We ran rev-vdW-DF2 on the band of the Si-O stretch of OH bonded to Si (mixed with the motion of the slab's own bonds; bend of OH bonded to Si; 7 modes per cell) at the reacting site after the step Sn-O-H* + HfCl4 → Sn-O-HfCl3* + HCl (earlier: SnCl4 binds at O-H and loses Cl as HCl, then H2O replaces the grafted group's Cl with OH, releasing HCl (three times)) on Q³ α-cristobalite SiO₂(101) surface (4.9 SiOH nm⁻²) (1.6 nm² cell) (remark: not checked against measurements; the product may have lower forms) and found that its out-of-plane IR intensity per cell is 230 km/mol.